reaction Rh(C2H4)2(acac)* + O* → Rh(CH3C(O)CHC(CH2)O)(C2H4)2* + OH* on Rh(100), acac: acetylacetonate / harmonic transition-state theory on optB88-vdW//rev-vdW-DF2 (remark: the same calculation in rev-vdW-DF2 missed its lab check on barriers) / log10 of the site-normalized forward rate constant in s⁻¹ at unit coverages, 200 °C 2.9 / log10 of the site-normalized forward rate constant in s⁻¹ at unit coverages, 300 °C 4.6 / log10 of the site-normalized forward rate constant in s⁻¹ at unit coverages, 400 °C 5.7 / common logarithm of the rate constant of the back reaction in s⁻¹ per site, at 300 °C and unit coverages -1.2
reaction Ir(acac)(CO)2* → Ir(CH3C(O)CC(CH3)O)(CO)2* + H* on Ir(211) precovered with 5.5 H per nm², 1.82 nm² cell, acac: acetylacetonate / harmonic transition-state theory on RPBE//rev-vdW-DF2 (remark: an adsorbed state may be short-lived; the barrier may be far too high, as the path may not begin at the reactant's lowest pose; may be too fast, as any rise to the separated fragments isn't counted) / base-10 logarithm of the forward reaction rate constant in s⁻¹ at 200 °C 8.3 / base-10 logarithm of the forward reaction rate constant in s⁻¹ at 300 °C 9.2 / base-10 logarithm of the forward reaction rate constant in s⁻¹ at 400 °C 9.9
CH$_3$OH* → CH$_3$O* + H* on Ru(10-15) precovered with 8.9 O/nm², 1.35 nm² cell / harmonic transition-state theory on r2SCAN+rVV10//rev-vdW-DF2 (remark: the same calculation in rev-vdW-DF2 missed its lab check on clean surfaces' barriers; the layer rearranges into a higher form than its reference, and a lower one may exist; the search may have missed a lower arrangement of the layer) / base-10 logarithm of the forward reaction rate constant in s⁻¹ at 200 °C -1.8 / base-10 logarithm of the forward reaction rate constant in s⁻¹ at 300 °C 0.8 / base-10 logarithm of the forward reaction rate constant in s⁻¹ at 400 °C 2.7 / common logarithm of the rate constant of the back reaction in s⁻¹ per site, at 300 °C and unit coverages 2.4